Simulation summary

formula, symmetry, case, functional, remark, result
bare Ru(0001), -, "B atom (in B2H5; bonded to 3 H and B, and to 3 Ru of the surface) of reacted B2H6 (split into B2H5 (on Ru) and H (on Ru)), coverage 0.99 per nm²", r2SCAN ΔSCF on r2SCAN+rVV10 geometries, "its lab check passed, but had no case like this; other products may be lower", "B 1s binding energy (referenced to the Fermi level, calibrated to one measured line) 189.11 eV"
copper in place of an ruthenium atom in amorphous Ru₃₇Ta₃₇N₂₆, -, mean over sites, r2SCAN meta-GGA, a learned potential made the glass, "q_Bader(Cu) -0.18 e; Bader atomic volume of Cu 12.8 Å^3; magnetic moment of the copper atom, m(Cu) 0.0 Bohr magnetons; d_NN of Cu 2.23 Å"
GeH₃ + F⁻ channel of DEA to gaseous GeH₃F, -, -, CCSD(T)//ωB97X-D3(BJ), not checked against measurements, thermodynamic threshold (T = 0 K) 2.04 eV
(110) surface of MgF₂, -, "reaction Mg(CO)2* + 2 F* → Mg vacancy + MgF2(CO)2(g) at a top Mg atom (originally bonded to 5 F), 1.58 nm² cell", HSE06-D3(BJ)//r2SCAN+rVV10, not checked against measurements; a state may be metastable, desorption energy of the etching product 3.97 eV
Al(N(CH₃)₂)3* + TaI₅* → Al(N(CH₃)₂)3I* + TaI₄* on the Al-terminated Al₃Ta(110) surface, -, -, rev-vdW-DF2, -, "Ta–I distance in the transition state, breaking bond 3.04 Å; d_TS(Al-I), forming bond 3.16 Å; magnitude of the imaginary frequency at the transition state in the rigid-slab approximation 35 cm^-1; net charge on the adsorbate at the saddle point (Bader partitioning) -2.49 e; zero-point vibrational energy correction to the forward reaction barrier 0.02 eV"
β-trisilicon tetranitride, -, "O replacing N complexed with C replacing Si, in its lowest form at each charge", r2SCAN meta-GGA, the supercell may bias an open shell's anisotropy; not checked against measurements, "lowest principal value of the force dipole tensor at defect charge q = 0 (positive when it dilates the crystal) -18.0 eV; intermediate principal elastic dipole component, charge 0 (sign convention: positive = expansive) -12.3 eV; largest eigenvalue of the defect force-dipole tensor at charge 0 (positive when the defect expands the lattice) 3.3 eV"
H₂O adsorbed on the Ir(111) surface precovered with 9.7 × 10^14 O atoms/cm², -, 1.03 nm² cell, optB88-vdW//rev-vdW-DF2, "the same calculation in rev-vdW-DF2 missed its lab check on clean surfaces; the layer rearranges into a higher form than its reference, and a lower one may exist; the search may have missed a lower arrangement of the layer", ΔE_ads (negative for stable adsorption) -0.33 eV; change in adsorption energy relative to the clean surface (positive = weaker binding) 0.20 eV
α-cristobalite SiO₂(101) surface with 4.9 single silanol groups per nm², -, "surface O atom (bonded to Si, and to Hf of the adsorbate; 0.4 Å below the adsorbate-free surface's top heavy atom) beside the adsorbed product of the step O-Hf(C5H5)(NMe2)2* + iPrOH → O-Hf(C5H5)(NMe2)(OiPr)* + HNMe2 (earlier: HfCp(NMe2)3 binds at O-H and loses NMe2 as HNMe2), coverage 0.61 per nm²", r2SCAN ΔSCF on r2SCAN+rVV10 geometries, "its lab check passed, but had no case like this; the product may have lower forms", "O 1s binding energy (referenced to the vacuum level of the adsorbate-free surface, calibrated to one measured line) 536.50 eV; O 1s core-level shift with respect to the substrate line -1.47 eV; O 1s CLS in the initial-state approximation, relative to the substrate peak -0.77 eV; relaxation contribution to the O 1s chemical shift with respect to the substrate peak -0.70 eV"
IrAl, Pm-3m, "antisite disorder, long-range order parameter 0.00, where 1 is ordered and 0 random, atoms at rest, averaged over directions", PBEsol + Kubo-Greenwood, "not checked against measurements; the lattice partly rebuilt itself on relaxing; a cell changed shape, which a film might not allow", residual electrical resistivity 226 μΩ-cm
dissociation of adsorbed W(C₆H₆)₂ into adsorbed W(C₆H₆) and C₆H₆ on the Si-terminated (112) surface of tetragonal WSi₂, -, -, RPBE//rev-vdW-DF2, this method puts whole depositions too far uphill, ΔE of reaction with adsorbates at infinite separation -3.16 eV
the gas-phase reaction AlHMe2 + HF → AlMe2F + H2, -, -, r2SCAN-D4//PBE0-D3(BJ), -, enthalpy of reaction at 298 K -190.2 kJ/mol
non-crystalline In–Ga–Zn oxide with [In]:[Ga]:[Zn] = 1:1:2, -, "O atom (bonded to 2 In and 1 Ga; to 2 In, 1 Ga and 1 Zn without the defect; 3.43 Å from the defect) at an O vacancy (charge +2; the missing O was bonded to 2 In and 2 Zn; nearest metals Zn at 2.1 Å, In at 2.1 Å, In at 2.5 Å, Zn at 2.7 Å and Zn at 3.3 Å)", r2SCAN meta-GGA, such values missed their lab check; a learned potential made the glass, C_Q (e²qQ/h) of ¹⁷O 2.52 MHz; asymmetry η_Q of the quadrupole coupling tensor 0.73
periclase (magnesium monoxide), -, "Fe replacing Mg, charge +1, 5 unpaired electrons, no free-carrier scattering, 1e20 defects/cm³", r2SCAN + T-matrix and Boltzmann transport, this method missed its lab check on dopants that give free carriers; the defect's scattering is probably a little low; leaves out scattering by the defect's spin or reorientation, mean phonon-defect scattering rate τ⁻¹ at a frequency of 2 THz 0.16 ns⁻¹; mean phonon-defect scattering rate τ⁻¹ at a frequency of 3 THz 0.94 ns⁻¹; mean phonon-defect scattering rate τ⁻¹ at a frequency of 4 THz 4.8 ns⁻¹; mean phonon-defect scattering rate τ⁻¹ at a frequency of 6 THz 130 ns⁻¹; mean phonon-defect scattering rate τ⁻¹ at a frequency of 8 THz 53 ns⁻¹; mean phonon-defect scattering rate τ⁻¹ at a frequency of 12 THz 86 ns⁻¹
the reaction SiH2I2* → SiH2I* + I* on Mo(111), -, -, harmonic transition-state theory on r2SCAN+rVV10//rev-vdW-DF2, "the same calculation in rev-vdW-DF2 missed its lab check on barriers; it probably has a faster way to split; no saddle, as the path falls straight to the products; a reactant or product has no intact minimum; further bonds break past the saddle", log10 of the forward rate constant in s⁻¹ at 200 °C 10.1; log10 of the forward rate constant in s⁻¹ at 300 °C 10.6; log10 of the forward rate constant in s⁻¹ at 400 °C 10.9; log₁₀ of the surface reaction probability per collision from the gas phase at 300 °C 0.0
lone Mo adatom on two epitaxial Cu monolayers strained to the in-plane lattice of the underlying Co(0001), -, -, transition-state theory on RPBE, "not checked against measurements; the added element's arrangement is assumed; only a scale, as the barrier is under 3 kT", per-path rate constant for hopping in the lowest-barrier direction at 25 °C 8.5e+11 s⁻¹; per-path rate constant for hopping in the lowest-barrier direction at 100 °C 9.3e+11 s⁻¹; per-path rate constant for hopping in the lowest-barrier direction at 250 °C 1e+12 s⁻¹; per-path rate constant for hopping in the lowest-barrier direction at 400 °C 1.1e+12 s⁻¹
wurtzite Ga0.75Sc0.25N with Y on 8.33% of the cation sites, -, "stress-free, one quasi-random Ga32Sc12Y4N48 cell", DFT (PBEsol), the same calculation in HSE06 missed its lab check, calculated energy band gap (counting any defect levels) 2.27 eV